Computed values

formula, symmetry, theory, result
CmBr3, Cmcm, r²SCAN+rVV10, ρ 6.92 g/cc; decomposition energy (negative if stable) -237 meV per atom; cohesive energy 4.20 eV atom⁻¹
ordered Cs₀.₇₅Na₀.₂₅Sn, No. 15, GGA-PBE, ρ 3.48 g/cc; cohesive energy 2.27 eV atom⁻¹
betaII-Li₂MnSiO₄, -, r²SCAN+U, ρ 3.19 g/cc; decomposition energy (negative if stable) -34 meV per atom
AlCl₂F, No. 12, optB86b-vdW, ρ 2.44 g/cc; decomposition energy (negative if stable) 70 meV per atom
Na₂LiBiO₄, No. 13, r²SCAN, ρ 5.65 g/cc; decomposition energy (negative if stable) 5 meV per atom; cohesive energy 3.74 eV atom⁻¹
Sc2Ir5BeB2, P4/mbm, r²SCAN, ρ 14.16 g/cc; decomposition energy (negative if stable) -51 meV per atom; cohesive energy 6.87 eV atom⁻¹; electronic density of states at the Fermi level N(EF) 0.30 per eV per atom
MgRh2Be4, I4/mmm, GGA-PBE, ρ 5.55 g/cc; decomposition energy (negative if stable) 57 meV per atom; cohesive energy 4.37 eV atom⁻¹; electronic density of states at the Fermi level N(EF) 0.28 per eV per atom
Al2O2ClF, P21, r²SCAN+rVV10, ρ 2.21 g/cc; decomposition energy (negative if stable) 155 meV per atom; cohesive energy 5.56 eV atom⁻¹